Simulation summary

r²SCAN predicts that ZnBe2Te3 [Cc, no. 9] has a vibrational frequency with the highest IR intensity of 427 1/cm, an integrated intensity of the strongest infrared absorption band of 429 km/mol, a total IR intensity of 1856 km/mol and a highest LO frequency of the IR-active modes of 475 1/cm. r²SCAN predicts that Bi(SO4)F [C2/m, no. 12] has a vibrational frequency with the highest IR intensity of 944 1/cm, an integrated intensity of the strongest infrared absorption band of 1714 km/mol, a total IR intensity of 6395 km/mol and a highest LO frequency of the IR-active modes of 1291 1/cm. r²SCAN and HSE06 gives Cs2Cu3HfF12 [R-3m, no. 166] a vibrational frequency with the highest IR intensity of 540 1/cm, an integrated intensity of the strongest infrared absorption band of 1026 km/mol, a total IR intensity of 3873 km/mol and a highest LO frequency of the IR-active modes of 595 1/cm. r²SCAN predicts that lithium niobite (LiNbO2) has a vibrational frequency with the highest IR intensity of 444 1/cm, an integrated intensity of the strongest infrared absorption band of 1162 km/mol, a total IR intensity of 2175 km/mol and a highest LO frequency of the IR-active modes of 733 1/cm. r²SCAN+rVV10 and r²SCAN predicts that W3Se4S2 [P-6m2, no. 187] has a vibrational frequency with the highest IR intensity of 251 1/cm, an integrated intensity of the strongest infrared absorption band of 56.1 km/mol, a total IR intensity of 68.8 km/mol and a highest LO frequency of the IR-active modes of 426 1/cm. r²SCAN predicts that AgTaF6 [P-31c] has a vibrational frequency with the highest IR intensity of 571 1/cm, an integrated intensity of the strongest infrared absorption band of 631 km/mol, a total IR intensity of 2206 km/mol and a highest LO frequency of the IR-active modes of 660 1/cm. r²SCAN gives Zn3Mo2O9 [P2_1/m, no. 11] a vibrational frequency with the highest IR intensity of 875 1/cm, an integrated intensity of the strongest infrared absorption band of 1322 km/mol, a total IR intensity of 8947 km/mol and a highest LO frequency of the IR-active modes of 1005 1/cm. r²SCAN and HSE06 gives MgSbF6 [R-3, no. 148] a vibrational frequency with the highest IR intensity of 406 1/cm, an integrated intensity of the strongest infrared absorption band of 1490 km/mol, a total IR intensity of 2732 km/mol and a highest LO frequency of the IR-active modes of 574 1/cm. r²SCAN+rVV10 and r²SCAN predicts that CsTbCdSe3 [Cmcm, no. 63] has a vibrational frequency with the highest IR intensity of 113 1/cm, an integrated intensity of the strongest infrared absorption band of 340 km/mol, a total IR intensity of 954 km/mol and a highest LO frequency of the IR-active modes of 220 1/cm. r²SCAN+rVV10 and r²SCAN gives Sr3CaS4 [Cmmm, no. 65] a vibrational frequency with the highest IR intensity of 191 1/cm, an integrated intensity of the strongest infrared absorption band of 697 km/mol, a total IR intensity of 2975 km/mol and a highest LO frequency of the IR-active modes of 310 1/cm. r²SCAN gives Mg3SeS2 [Immm] a vibrational frequency with the highest IR intensity of 230 1/cm, an integrated intensity of the strongest infrared absorption band of 970 km/mol, a total IR intensity of 3218 km/mol and a highest LO frequency of the IR-active modes of 384 1/cm. r²SCAN and HSE06 predicts that Cs2KCuF6 [Fm-3m] has a vibrational frequency with the highest IR intensity of 465 1/cm, an integrated intensity of the strongest infrared absorption band of 991 km/mol, a total IR intensity of 1601 km/mol and a highest LO frequency of the IR-active modes of 509 1/cm. r²SCAN predicts that olivine lithium tetrachlorozincate has a vibrational frequency with the highest IR intensity of 252 1/cm, an integrated intensity of the strongest infrared absorption band of 321 km/mol, a total IR intensity of 1773 km/mol and a highest LO frequency of the IR-active modes of 370 1/cm. r²SCAN predicts that Sr2Sn3O8 [C2/m, no. 12] has a vibrational frequency with the highest IR intensity of 368 1/cm, an integrated intensity of the strongest infrared absorption band of 1665 km/mol, a total IR intensity of 7576 km/mol and a highest LO frequency of the IR-active modes of 643 1/cm. r²SCAN gives potassium lutetium double phosphate [P2_1/m, no. 11] a vibrational frequency with the highest IR intensity of 1003 1/cm, an integrated intensity of the strongest infrared absorption band of 1649 km/mol, a total IR intensity of 8671 km/mol and a highest LO frequency of the IR-active modes of 1159 1/cm. r²SCAN gives Rb2GeSi3O9 [P6_3/m, no. 176] a vibrational frequency with the highest IR intensity of 963 1/cm, an integrated intensity of the strongest infrared absorption band of 3113 km/mol, a total IR intensity of 10433 km/mol and a highest LO frequency of the IR-active modes of 1146 1/cm. r²SCAN gives BaPr2ZnO5 [I4/mcm, no. 140] a vibrational frequency with the highest IR intensity of 180 1/cm, an integrated intensity of the strongest infrared absorption band of 1624 km/mol, a total IR intensity of 7060 km/mol and a highest LO frequency of the IR-active modes of 650 1/cm. r²SCAN gives Ca6TiO8 [Fm-3m] a vibrational frequency with the highest IR intensity of 252 1/cm, an integrated intensity of the strongest infrared absorption band of 4019 km/mol, a total IR intensity of 11990 km/mol and a highest LO frequency of the IR-active modes of 614 1/cm. r²SCAN predicts that ZnBe3Se4 [P-43m] has a vibrational frequency with the highest IR intensity of 451 1/cm, an integrated intensity of the strongest infrared absorption band of 2925 km/mol, a total IR intensity of 3475 km/mol and a highest LO frequency of the IR-active modes of 564 1/cm. r²SCAN and HSE06 predicts that Li6Zr6HCl18 [P1] has a vibrational frequency with the highest IR intensity of 204 1/cm, an integrated intensity of the strongest infrared absorption band of 692 km/mol, a total IR intensity of 8045 km/mol and a highest LO frequency of the IR-active modes of 814 1/cm. r²SCAN+U and HSE06 predicts that Sr2Mn(OH)6 [P2_1/c, no. 14] has a vibrational frequency with the highest IR intensity of 3723 1/cm, an integrated intensity of the strongest infrared absorption band of 652 km/mol, a total IR intensity of 7214 km/mol and a highest LO frequency of the IR-active modes of 3734 1/cm. r²SCAN gives Cu2ZrSe2S [C2/m] a vibrational frequency with the highest IR intensity of 277 1/cm, an integrated intensity of the strongest infrared absorption band of 567 km/mol, a total IR intensity of 1355 km/mol and a highest LO frequency of the IR-active modes of 339 1/cm. r²SCAN+U and HSE06 predicts that Sr2BiCrO6 [C2/m, no. 12] has a vibrational frequency with the highest IR intensity of 542 1/cm, an integrated intensity of the strongest infrared absorption band of 1509 km/mol, a total IR intensity of 8662 km/mol and a highest LO frequency of the IR-active modes of 699 1/cm. r²SCAN and HSE06 predicts that AgCuF6 [P312, no. 149] has a vibrational frequency with the highest IR intensity of 486 1/cm, an integrated intensity of the strongest infrared absorption band of 1323 km/mol, a total IR intensity of 2701 km/mol and a highest LO frequency of the IR-active modes of 595 1/cm. r²SCAN gives CuGaSiSe4 [I-4, no. 82] a vibrational frequency with the highest IR intensity of 413 1/cm, an integrated intensity of the strongest infrared absorption band of 564 km/mol, a total IR intensity of 1589 km/mol and a highest LO frequency of the IR-active modes of 428 1/cm. r²SCAN gives lanthanum copper oxytelluride [P4/nmm, no. 129] a vibrational frequency with the highest IR intensity of 280 1/cm, an integrated intensity of the strongest infrared absorption band of 1520 km/mol, a total IR intensity of 2877 km/mol and a highest LO frequency of the IR-active modes of 511 1/cm. r²SCAN+U and HSE06 predicts that MgMnO(PO4) [Cc] has a vibrational frequency with the highest IR intensity of 637 1/cm, an integrated intensity of the strongest infrared absorption band of 1262 km/mol, a total IR intensity of 6703 km/mol and a highest LO frequency of the IR-active modes of 1150 1/cm. r²SCAN+U predicts that yttrium cobaltite [Pnma, no. 62] has a vibrational frequency with the highest IR intensity of 529 1/cm, an integrated intensity of the strongest infrared absorption band of 637 km/mol, a total IR intensity of 3950 km/mol and a highest LO frequency of the IR-active modes of 693 1/cm. r²SCAN+rVV10 and r²SCAN gives Ba2TiSe4 [P21/m] a vibrational frequency with the highest IR intensity of 362 1/cm, an integrated intensity of the strongest infrared absorption band of 227 km/mol, a total IR intensity of 1228 km/mol and a highest LO frequency of the IR-active modes of 383 1/cm. r²SCAN+rVV10 and r²SCAN predicts that germanium diselenide [Ibam, no. 72] has a vibrational frequency with the highest IR intensity of 243 1/cm, an integrated intensity of the strongest infrared absorption band of 397 km/mol, a total IR intensity of 495 km/mol and a highest LO frequency of the IR-active modes of 315 1/cm. r²SCAN gives SrCa3Hf4O12 [Pm, no. 6] a vibrational frequency with the highest IR intensity of 239 1/cm, an integrated intensity of the strongest infrared absorption band of 2203 km/mol, a total IR intensity of 21741 km/mol and a highest LO frequency of the IR-active modes of 798 1/cm. r²SCAN+U and HSE06 gives CaFe2O(BO3)2 [R32] a vibrational frequency with the highest IR intensity of 1234 1/cm, an integrated intensity of the strongest infrared absorption band of 6155 km/mol, a total IR intensity of 10501 km/mol and a highest LO frequency of the IR-active modes of 1372 1/cm.